Computed values

formula	space group	functional	result
Sc5BSe4	I4/m	r2SCAN	Sc–B nearest-neighbor distance 2.37 angstrom; Sc–Se nearest-neighbor distance 2.70 angstrom
Fe4NiIrSi2	P-4m2	r2SCAN	shortest Fe–Fe bond length 2.44 angstrom; Fe–Ni nearest-neighbor distance 2.44 angstrom; Fe–Si nearest-neighbor distance 2.45 angstrom; Ir–Si nearest-neighbor distance 2.51 angstrom
Bi₄Ga₂In₅	No. 2	r²SCAN+rVV10	shortest Ga–Ga bond length 2.59 angstrom; Ga–Bi nearest-neighbor distance 2.87 angstrom; In–Ga nearest-neighbor distance 3.02 angstrom; shortest In–In bond length 3.03 angstrom
Pd₅Ce₃Si	No. 74	r2SCAN	Pd–Si nearest-neighbor distance 2.46 angstrom; Ce–Pd nearest-neighbor distance 2.95 angstrom
LiSrAlSb2	P3m1	r²SCAN+rVV10	Al–Sb nearest-neighbor distance 2.60 angstrom; Li–Sb nearest-neighbor distance 2.73 angstrom; Sr–Sb nearest-neighbor distance 3.23 angstrom
Pt₃La₅	No. 193	r2SCAN	La–Pt nearest-neighbor distance 2.94 angstrom
Ga₃ZnAg₃	No. 176	r2SCAN	Ag–Ga nearest-neighbor distance 2.77 angstrom; Ag–Zn nearest-neighbor distance 2.79 angstrom
Ca4GaAl	F-43m	r2SCAN	shortest Al–Al bond length 2.82 angstrom; Ca–Ga nearest-neighbor distance 2.97 angstrom; shortest Ca–Ca bond length 3.58 angstrom
Zr₆B₂CS₃	No. 12	r2SCAN	Zr–C nearest-neighbor distance 2.36 angstrom; Zr–B nearest-neighbor distance 2.37 angstrom; Zr–S nearest-neighbor distance 2.68 angstrom
Pt₁₂TaY₃	No. 123	r2SCAN	shortest Pt–Pt bond length 2.76 angstrom; Ta–Pt nearest-neighbor distance 2.76 angstrom; Y–Pt nearest-neighbor distance 2.86 angstrom
MnV	No. 221	r2SCAN	V–Mn nearest-neighbor distance 2.58 angstrom
Th₃CaN₄	No. 221	r2SCAN	Ca–N nearest-neighbor distance 2.56 angstrom; Th–N nearest-neighbor distance 2.56 angstrom